Calculated properties

Y4CN (011) surface in Imma, #74, 3 Y termination above Y and, on the other side, C termination above 3 Y; DFT-r2SCAN; mean surface excess energy per unit area: 1.49 J/m^2; azimuthally averaged mean surface stress (tensile > 0): 0.3 N/m
ScAu3 in Pmmn, (010) surface, ending in ScAu over 2 Au and, on the other side, ending in 2 Au over ScAu; DFT-r2SCAN; mean surface excess energy per unit area: 1.27 J/m^2; azimuthally averaged mean surface stress (tensile > 0): 1.1 N/m
YCoC (100) surface in P4_2/mmc, #131, Co2C termination above Y2C and, on the other side, Y2C termination above Co2C; DFT-r2SCAN; mean surface excess energy per unit area: 2.15 J/m^2; azimuthally averaged mean surface stress (tensile > 0): 1.1 N/m
Sr4Hf3SnO12 in P-1, (001) surface, ending in Sr2O2 over 2 O and HfSn and, on the other side, ending in 2 O over 2 Hf; DFT-r2SCAN; mean surface excess energy per unit area: 1.31 J/m^2; energy of occupied surface states above the valence band maximum: 1.00 eV; azimuthally averaged mean surface stress (tensile > 0): 1.0 N/m
Sc5SiSe4 (100) surface in I4/m, #87, Se termination above Sc and, on the other side, ScSe termination above ScSi; DFT-r2SCAN; mean surface excess energy per unit area: 0.80 J/m^2; azimuthally averaged mean surface stress (tensile > 0): 1.2 N/m
Y2Ni12P7 (10-10) surface in P-6, #174, NiP termination above Ni and, on the other side, Ni termination above P and Y; DFT-r2SCAN; mean surface excess energy per unit area: 1.36 J/m^2; azimuthally averaged mean surface stress (tensile > 0): 1.2 N/m
Ca6SnO8 in Fm-3m, (100) surface, ending in O over Ca4O2 and, on the other side, ending in Ca2SnO4 over O; DFT-r2SCAN; mean surface excess energy per unit area: 0.80 J/m^2; energy of occupied surface states above the valence band maximum: 0.39 eV; unoccupied surface-state depth (Ec − Ess): 0.24 eV; azimuthally averaged mean surface stress (tensile > 0): 1.6 N/m
Hf2MnCo (001) surface in P4/mmm, #123, Mn termination above Hf and, on the other side, Hf termination above Co; DFT-r2SCAN; mean surface excess energy per unit area: 1.82 J/m^2; azimuthally averaged mean surface stress (tensile > 0): 2.5 N/m